First-principles data

| Compound | Symmetry | Method | Remark | ΔHf [eV/atom] | measured |
|---|---|---|---|---|---|
| AgPdSrBa | Amm2 | DFT-r2SCAN | - | -0.43 | - |
| AlAuHf | P-6m2 | RPA@r2SCAN | - | -0.52 | - |
| ZnSiO3 | R3c | DFT (LDA) | - | -2.42 | ZnSiO3 (phase not stated): formation enthalpy = -1260 kJ/mol (298 K) |
| ZrSi5C4Ge2 | P3m1 | DFT (LDA) | doubtful: it includes the strain energy of another functional's geometry | 0.16 | - |
| Zn4Rh2GeSi | P-6m2 | DFT-PBEsol | - | -0.37 | - |
| MgBa2Si | Amm2 | LAK | doubtful: it includes the strain energy of another functional's geometry | -0.19 | - |
| Bi8Pd3Rh | C2/m | PET-MAD-S 1.6 (machine-learned potential) | - | -0.15 | - |
| SnPb2STe2 | P3m1 | DFT-r2SCAN | - | -0.46 | - |